First-principles data

When the Cu2HgGeSSe3 (010) surface (Cm, monoclinic) (t_film = 16.1 Å) is calculated with r2SCAN, the mean nearest-neighbour distance is 2.335 angstrom, the geometric slab thickness excluding atomic radii is 16.35 angstrom and the minimum nearest-neighbour distance is 2.123 angstrom.

When the (100) surface of BaAl2S4 (barium thioaluminate) (P4/nbm, tetragonal) (t_film = 7.7 Å) is calculated with HISS+SOC, the ionization potential (IP) is 7.43 eV.

When the N_O defect (site 4 of 5) in Na2H4NiSe2O10 (P-1, triclinic) (substitution level 1/20) is calculated with PBEsol+DMFT, the largest screened d-shell local moment in the paramagnetic phase is 1.874 μ_B and the maximum short-time (τ = 0) d-shell moment is 1.908 μ_B.

We ran HSE06+D3(BJ) on HfSn3S3Se5 (P3m1) and found that its theoretical largest eigenvalue gap in the neighborhood of the Fermi level is 1.065 eV and its theoretical HOMO-LUMO gap is 1.065 eV.

When the V_P^× defect in Ga3PAs2 (C222, orthorhombic) (vs. pure elements, 24 atoms/cell) is calculated with r2SCAN, the E_form is 3.69 eV.

When the (11-20) surface of Co2AgCu (R3m) (3.9 Å film) is calculated with r2SCAN, the mean nearest-neighbour distance is 2.402 angstrom, the geometric slab thickness excluding atomic radii is 3.002 angstrom and the minimum nearest-neighbour distance is 2.166 angstrom.

We ran mBEEF on the Zn_Au^× defect in Au4Zn3In (P4/mmm, tetragonal) (cell size N_atoms = 32) and found that its DOS near EF (about ±0.4 eV) is 0.231 states/eV per atom.

We ran BEEF-vdW on Pt substituting for Ru in TaRuCoZn (F-43m) (1 in 8) and found that its substitution energy is 0.02 eV.